First-principles data

Compound; System; Theory; Remark; Theoretical band gap [eV]
NdAlO3 with the ilmenite structure; SG R-3, σ_ij = 0; HSE06 on r2SCAN+rVV10 geometries; "not checked against measurements; the ilmenite-type cell's phonons weren't tested; 4f levels left out"; 5.68